Computed values

1. VO2 [P-1]: HSE06 net magnetization 0.33 Bohr magnetons per atom
2. Sr2Ir3AgSn4 [P-4m2], neutral Ir-on-Sn antisite (site 2 of 3), 30-atom cell, from the pure elements: rev-vdW-DF2 (remark: doubtful: it includes the strain energy of another functional's geometry) defect formation energy 1.14 eV
3. Ti3Pt2NiGe3 [P3m1], (11-20) surface, 4.1 Å film: r2SCAN+rVV10 valence band maximum below the vacuum level 4.35 eV
4. TiSn3S4Se4 [Pm]: rVV10 density of states within about 0.4 eV of the Fermi energy 0.306 states/eV per atom